r2SCAN meta-GGA run on hexagonal Ti2AlN [P63/mmc, no. 194], MAX-phase structure, in tension along [2-1-10], other stresses relaxed (remark: past the first instability in r2SCAN) finished: deformation energy ΔE at 20% strain in tension = 308.4 meV per atom, deformation energy ΔE at 22.5% strain in tension = 371.1 meV per atom, deformation energy ΔE at 25% strain in tension = 435.1 meV per atom, deformation energy ΔE at 26.2% strain in tension = 466.8 meV per atom
r2SCAN meta-GGA run on VN [Fm-3m], in tension along [111], other stresses relaxed (remark: in r2SCAN the structure is unstable, or nearly so, even before it's strained) finished: deformation energy ΔE at 15% strain in tension = 176.2 meV per atom, deformation energy ΔE at 17.5% strain in tension = 234.3 meV per atom, deformation energy ΔE at 20% strain in tension = 301.6 meV per atom, deformation energy ΔE at 22.5% strain in tension = 378.1 meV per atom, deformation energy ΔE at 25% strain in tension = 463.3 meV per atom, deformation energy ΔE at 27.5% strain in tension = 556.1 meV per atom
r2SCAN meta-GGA run on cubic AlN [F-43m, no. 216], in shear on (111) along [-1-12], other stresses relaxed (remark: past the first instability in r2SCAN) finished: E_strain at shear strain γ = 21% = 173.3 meV per atom, E_strain at shear strain γ = 24.5% = 240.6 meV per atom, E_strain at shear strain γ = 28% = 317.3 meV per atom, E_strain at shear strain γ = 31.5% = 401.2 meV per atom, E_strain at shear strain γ = 35% = 489.4 meV per atom, E_strain at shear strain γ = 38.5% = 577.5 meV per atom
r2SCAN meta-GGA run on cubic ZnTe [F-43m, no. 216], in tension along [110], other stresses relaxed finished: deformation energy ΔE at 15% strain in tension = 99.0 meV per atom, deformation energy ΔE at 17.5% strain in tension = 126.7 meV per atom, deformation energy ΔE at 20% strain in tension = 155.5 meV per atom, deformation energy ΔE at 22.5% strain in tension = 184.7 meV per atom, deformation energy ΔE at 25% strain in tension = 214.0 meV per atom, deformation energy ΔE at 27.5% strain in tension = 242.8 meV per atom
r2SCAN meta-GGA run on cubic BAs [F-43m, no. 216], in tension along [210], other stresses relaxed finished: deformation energy ΔE at 15% strain in tension = 223.6 meV per atom, deformation energy ΔE at 17.5% strain in tension = 289.7 meV per atom, deformation energy ΔE at 20% strain in tension = 359.4 meV per atom, deformation energy ΔE at 22.5% strain in tension = 431.2 meV per atom, deformation energy ΔE at 25% strain in tension = 503.0 meV per atom, deformation energy ΔE at 27.5% strain in tension = 573.2 meV per atom
r2SCAN meta-GGA run on cubic NiSi2 [Fm-3m, no. 225], fluorite-type structure, in shear on (111) along [11-2], other stresses relaxed finished: E_strain at shear strain γ = 1.4% = 0.3 meV per atom, E_strain at shear strain γ = 3.5% = 2.0 meV per atom, E_strain at shear strain γ = 7% = 7.8 meV per atom, E_strain at shear strain γ = 10.5% = 17.9 meV per atom, E_strain at shear strain γ = 14% = 33.0 meV per atom, E_strain at shear strain γ = 17.5% = 55.2 meV per atom
r2SCAN meta-GGA run on Ge [Fd-3m], ordered alloy with Bi on 1 of 16 Ge sites, neutral Ge15Bi cell of symmetry F-43m, in tension along [111], other stresses relaxed finished: deformation energy ΔE at 1% strain in tension = 0.6 meV per atom, deformation energy ΔE at 2.5% strain in tension = 3.9 meV per atom, deformation energy ΔE at 5% strain in tension = 16.6 meV per atom, deformation energy ΔE at 7.5% strain in tension = 37.4 meV per atom, deformation energy ΔE at 10% strain in tension = 65.7 meV per atom, deformation energy ΔE at 11.2% strain in tension = 82.1 meV per atom
r2SCAN meta-GGA run on orthorhombic NiSi [Pnma, no. 62], MnP-type structure, axes b < a < c, in uniaxial strain normal to (001), lateral lattice held (remark: past the first instability in r2SCAN) finished: deformation energy ΔE at 12% strain in tension = 104.1 meV per atom, deformation energy ΔE at 15% strain in tension = 150.2 meV per atom, deformation energy ΔE at 18% strain in tension = 198.1 meV per atom, deformation energy ΔE at 18.8% strain in tension = 210.2 meV per atom, deformation energy ΔE at 19.5% strain in tension = 222.3 meV per atom
r2SCAN meta-GGA run on Si2N2O [Cmc21], sinoite structure, axes c < b < a, in shear on (100) along [001], other stresses relaxed finished: E_strain at shear strain γ = 34.1% = 275.9 meV per atom, E_strain at shear strain γ = 35% = 287.0 meV per atom
r2SCAN meta-GGA run on W [Pm-3n], A15 structure, in tension along [100], other stresses relaxed (remark: past the first instability in r2SCAN) finished: deformation energy ΔE at 15% strain in tension = 411.4 meV per atom, deformation energy ΔE at 17.5% strain in tension = 514.9 meV per atom, deformation energy ΔE at 20% strain in tension = 622.1 meV per atom, deformation energy ΔE at 22.5% strain in tension = 731.5 meV per atom, deformation energy ΔE at 25% strain in tension = 842.3 meV per atom, deformation energy ΔE at 27.5% strain in tension = 953.6 meV per atom
r2SCAN meta-GGA run on Ru [P63/mmc, no. 194], ordered Sn-for-Ru substitution (1 per 16 Ru sites), neutral Ru15Sn cell of symmetry P-6m2, in tension along [0001], other stresses relaxed (remark: run without spin, though a magnetic state lies lower at the highest stress) finished: deformation energy ΔE at 11.2% strain in tension = 192.2 meV per atom, deformation energy ΔE at 12.5% strain in tension = 225.0 meV per atom, deformation energy ΔE at 15% strain in tension = 288.0 meV per atom, deformation energy ΔE at 17.5% strain in tension = 348.4 meV per atom
r2SCAN meta-GGA run on GaSb [F-43m], in tension along [111], other stresses relaxed (remark: past the first instability in r2SCAN) finished: deformation energy ΔE at 15% strain in tension = 160.7 meV per atom, deformation energy ΔE at 16% strain in tension = 177.1 meV per atom, deformation energy ΔE at 17.5% strain in tension = 204.0 meV per atom, deformation energy ΔE at 20% strain in tension = 245.1 meV per atom